First-principles data

We ran r2SCAN + spin-orbit coupling on Na9ScMo6O24 (R-3) and found that its spin-orbit-induced spin splitting in the valence band is 0.00 meV, its coefficient α of the SOC-induced valence-band spin splitting is 0.00 eV Å, its magnitude of the conduction-band spin splitting is 0.00 meV and its linear spin-splitting coefficient of the conduction band is 0.00 eV Å.

When orthorhombic CsCaYF6 (Imma) is calculated with r2SCAN + spin-orbit coupling, the spin-orbit-induced spin splitting in the valence band is 0.00 meV, the coefficient α of the SOC-induced valence-band spin splitting is 0.00 eV Å, the magnitude of the conduction-band spin splitting is 0.00 meV and the linear spin-splitting coefficient of the conduction band is 0.00 eV Å.

When orthorhombic Rb2BeF4 (Pnma) is calculated with r2SCAN + spin-orbit coupling, the spin-orbit-induced spin splitting in the valence band is 0.00 meV, the coefficient α of the SOC-induced valence-band spin splitting is 0.00 eV Å, the magnitude of the conduction-band spin splitting is 0.00 meV and the linear spin-splitting coefficient of the conduction band is 0.00 eV Å.

When monoclinic CsCN5 (P2_1/c) is calculated with r2SCAN + spin-orbit coupling, the spin-orbit-induced spin splitting in the valence band is 0.00 meV, the coefficient α of the SOC-induced valence-band spin splitting is 0.00 eV Å, the magnitude of the conduction-band spin splitting is 0.00 meV and the linear spin-splitting coefficient of the conduction band is 0.00 eV Å.

We ran r2SCAN + spin-orbit coupling on monoclinic RbNa2Tl3Cl6 (C2/m) and found that its spin-orbit-induced spin splitting in the valence band is 0.00 meV, its coefficient α of the SOC-induced valence-band spin splitting is 0.00 eV Å, its magnitude of the conduction-band spin splitting is 0.00 meV and its linear spin-splitting coefficient of the conduction band is 0.00 eV Å.

When orthorhombic PtF4 (P2_12_12_1) is calculated with r2SCAN + spin-orbit coupling, the spin-orbit-induced spin splitting in the valence band is 57 meV, the coefficient α of the SOC-induced valence-band spin splitting is 0.20 eV Å, the magnitude of the conduction-band spin splitting is 9 meV and the linear spin-splitting coefficient of the conduction band is 0.09 eV Å.

We ran r2SCAN + spin-orbit coupling on monoclinic K2Na2CeO4 (C2/m) and found that its spin-orbit-induced spin splitting in the valence band is 0.00 meV, its coefficient α of the SOC-induced valence-band spin splitting is 0.00 eV Å, its magnitude of the conduction-band spin splitting is 0.00 meV and its linear spin-splitting coefficient of the conduction band is 0.00 eV Å.

When monoclinic TlPaGeO5 (C2/c) is calculated with r2SCAN + spin-orbit coupling, the spin-orbit-induced spin splitting in the valence band is 0.00 meV, the coefficient α of the SOC-induced valence-band spin splitting is 0.00 eV Å, the magnitude of the conduction-band spin splitting is 0.00 meV and the linear spin-splitting coefficient of the conduction band is 0.00 eV Å.

We ran r2SCAN + spin-orbit coupling on BiAuO3 (Pnma) and found that its spin-orbit-induced spin splitting in the valence band is 0.00 meV, its coefficient α of the SOC-induced valence-band spin splitting is 0.00 eV Å, its magnitude of the conduction-band spin splitting is 0.00 meV and its linear spin-splitting coefficient of the conduction band is 0.00 eV Å.

When PbMg3Cl8 (R-3m) is calculated with r2SCAN + spin-orbit coupling, the spin-orbit-induced spin splitting in the valence band is 0.00 meV, the coefficient α of the SOC-induced valence-band spin splitting is 0.00 eV Å, the magnitude of the conduction-band spin splitting is 0.00 meV and the linear spin-splitting coefficient of the conduction band is 0.00 eV Å.

We ran r2SCAN + spin-orbit coupling on monoclinic Na2Pb2USe6 (C2/m) and found that its spin-orbit-induced spin splitting in the valence band is 0.00 meV, its coefficient α of the SOC-induced valence-band spin splitting is 0.00 eV Å, its magnitude of the conduction-band spin splitting is 0.00 meV and its linear spin-splitting coefficient of the conduction band is 0.00 eV Å.

When monoclinic Ag2SO3 (P2_1/c) is calculated with r2SCAN + spin-orbit coupling, the spin-orbit-induced spin splitting in the valence band is 0.00 meV, the coefficient α of the SOC-induced valence-band spin splitting is 0.00 eV Å, the magnitude of the conduction-band spin splitting is 0.00 meV and the linear spin-splitting coefficient of the conduction band is 0.00 eV Å.

We ran r2SCAN + spin-orbit coupling on orthorhombic BaPb3S4 (Cmmm) and found that its spin-orbit-induced spin splitting in the valence band is 0.00 meV, its coefficient α of the SOC-induced valence-band spin splitting is 0.00 eV Å, its magnitude of the conduction-band spin splitting is 0.00 meV and its linear spin-splitting coefficient of the conduction band is 0.00 eV Å.

When triclinic C20H15N2OP (P-1) is calculated with r2SCAN + spin-orbit coupling, the spin-orbit-induced spin splitting in the valence band is 0.00 meV, the coefficient α of the SOC-induced valence-band spin splitting is 0.00 eV Å, the magnitude of the conduction-band spin splitting is 0.00 meV and the linear spin-splitting coefficient of the conduction band is 0.00 eV Å.

When triclinic Bi3W2SbO12 (P1) is calculated with r2SCAN + spin-orbit coupling, the spin-orbit-induced spin splitting in the valence band is 21 meV, the magnitude of the conduction-band spin splitting is 220 meV and the linear spin-splitting coefficient of the conduction band is 0.70 eV Å.

When triclinic Ba2ZnSc(BO3)3 (P-1) is calculated with r2SCAN + spin-orbit coupling, the spin-orbit-induced spin splitting in the valence band is 0.00 meV, the coefficient α of the SOC-induced valence-band spin splitting is 0.00 eV Å, the magnitude of the conduction-band spin splitting is 0.00 meV and the linear spin-splitting coefficient of the conduction band is 0.00 eV Å.

When rhombohedral Li2Ga3SbO8 (R-3m) is calculated with r2SCAN + spin-orbit coupling, the spin-orbit-induced spin splitting in the valence band is 0.00 meV, the coefficient α of the SOC-induced valence-band spin splitting is 0.00 eV Å, the magnitude of the conduction-band spin splitting is 0.00 meV and the linear spin-splitting coefficient of the conduction band is 0.00 eV Å.

When triclinic NbSe2IBr (P-1) is calculated with r2SCAN + spin-orbit coupling, the spin-orbit-induced spin splitting in the valence band is 0.00 meV, the coefficient α of the SOC-induced valence-band spin splitting is 0.00 eV Å, the magnitude of the conduction-band spin splitting is 0.00 meV and the linear spin-splitting coefficient of the conduction band is 0.00 eV Å.

When orthorhombic C4H8Br4O2Sn (Pbcn) is calculated with r2SCAN + spin-orbit coupling, the spin-orbit-induced spin splitting in the valence band is 0.00 meV, the coefficient α of the SOC-induced valence-band spin splitting is 0.00 eV Å, the magnitude of the conduction-band spin splitting is 0.00 meV and the linear spin-splitting coefficient of the conduction band is 0.00 eV Å.

When monoclinic Cs2TiCl2F4 (C2/m) is calculated with r2SCAN + spin-orbit coupling, the spin-orbit-induced spin splitting in the valence band is 0.00 meV, the coefficient α of the SOC-induced valence-band spin splitting is 0.00 eV Å, the magnitude of the conduction-band spin splitting is 0.00 meV and the linear spin-splitting coefficient of the conduction band is 0.00 eV Å.

When RbAcS2 (R-3m) is calculated with r2SCAN + spin-orbit coupling, the spin-orbit-induced spin splitting in the valence band is 0.00 meV, the coefficient α of the SOC-induced valence-band spin splitting is 0.00 eV Å, the magnitude of the conduction-band spin splitting is 0.00 meV and the linear spin-splitting coefficient of the conduction band is 0.00 eV Å.

We ran r2SCAN + spin-orbit coupling on monoclinic K5BrO6 (C2/m) and found that its spin-orbit-induced spin splitting in the valence band is 0.00 meV, its coefficient α of the SOC-induced valence-band spin splitting is 0.00 eV Å, its magnitude of the conduction-band spin splitting is 0.00 meV and its linear spin-splitting coefficient of the conduction band is 0.00 eV Å.

We ran r2SCAN + spin-orbit coupling on monoclinic RbK5F6 (C2/m) and found that its spin-orbit-induced spin splitting in the valence band is 0.00 meV, its coefficient α of the SOC-induced valence-band spin splitting is 0.00 eV Å, its magnitude of the conduction-band spin splitting is 0.00 meV and its linear spin-splitting coefficient of the conduction band is 0.00 eV Å.

When monoclinic BiGaGeO5 (C2/c) is calculated with r2SCAN + spin-orbit coupling, the spin-orbit-induced spin splitting in the valence band is 0.00 meV, the coefficient α of the SOC-induced valence-band spin splitting is 0.00 eV Å, the magnitude of the conduction-band spin splitting is 0.00 meV and the linear spin-splitting coefficient of the conduction band is 0.00 eV Å.

When triclinic C18H9N5 (P-1) is calculated with r2SCAN + spin-orbit coupling, the spin-orbit-induced spin splitting in the valence band is 0.00 meV, the coefficient α of the SOC-induced valence-band spin splitting is 0.00 eV Å, the magnitude of the conduction-band spin splitting is 0.00 meV and the linear spin-splitting coefficient of the conduction band is 0.00 eV Å.

We ran r2SCAN + spin-orbit coupling on Tl2HgThBr6 (R3) and found that its spin-orbit-induced spin splitting in the valence band is 46 meV, its coefficient α of the SOC-induced valence-band spin splitting is 0.39 eV Å and its magnitude of the conduction-band spin splitting is 170 meV.

We ran r2SCAN + spin-orbit coupling on monoclinic Sr5PbSe6 (C2/m) and found that its spin-orbit-induced spin splitting in the valence band is 0.00 meV, its coefficient α of the SOC-induced valence-band spin splitting is 0.00 eV Å, its magnitude of the conduction-band spin splitting is 0.00 meV and its linear spin-splitting coefficient of the conduction band is 0.00 eV Å.

When C14H16N2O8Zn (P-1) is calculated with r2SCAN + spin-orbit coupling, the spin-orbit-induced spin splitting in the valence band is 0.00 meV, the coefficient α of the SOC-induced valence-band spin splitting is 0.00 eV Å, the magnitude of the conduction-band spin splitting is 0.00 meV and the linear spin-splitting coefficient of the conduction band is 0.00 eV Å.

We ran r2SCAN + spin-orbit coupling on orthorhombic RbBeScS3 (Cmcm) and found that its spin-orbit-induced spin splitting in the valence band is 0.00 meV, its coefficient α of the SOC-induced valence-band spin splitting is 0.00 eV Å, its magnitude of the conduction-band spin splitting is 0.00 meV and its linear spin-splitting coefficient of the conduction band is 0.00 eV Å.

When orthorhombic Ca2MgP2 (Cmc2_1) is calculated with r2SCAN + spin-orbit coupling, the spin-orbit-induced spin splitting in the valence band is 19 meV and the magnitude of the conduction-band spin splitting is 0.00 meV.

We ran r2SCAN + spin-orbit coupling on monoclinic RbK2AcF6 (C2/m) and found that its spin-orbit-induced spin splitting in the valence band is 0.00 meV, its coefficient α of the SOC-induced valence-band spin splitting is 0.00 eV Å, its magnitude of the conduction-band spin splitting is 0.00 meV and its linear spin-splitting coefficient of the conduction band is 0.00 eV Å.

We ran r2SCAN + spin-orbit coupling on C4H16B10 (C2/c) and found that its spin-orbit-induced spin splitting in the valence band is 0.00 meV, its coefficient α of the SOC-induced valence-band spin splitting is 0.00 eV Å, its magnitude of the conduction-band spin splitting is 0.00 meV and its linear spin-splitting coefficient of the conduction band is 0.00 eV Å.